Simulation summary

- bare Ni(111), ordered monolayer of the thiol C10H5F17S (R-SH → RS* + ½ H2, R = 1H,1H,2H,2H-perfluorodecyl), 3.21 molecules per nm², 1 per cell: rev-vdW-DF2 (remark: this kind of calculation missed its lab check; such tilts were far too large) tilt of the tails from the surface normal 43 degrees
- bare monoclinic ZrO2(-111), ordered monolayer of the carboxylic acid C12H24O2 (R-COOH → RCOO* + H*, R = undecyl, H* on a surface anion), 2.25 molecules per nm², 1 per cell: rev-vdW-DF2 (remark: this kind of calculation missed its lab check; such tilts were far too large) tilt of the tails from the surface normal 68 degrees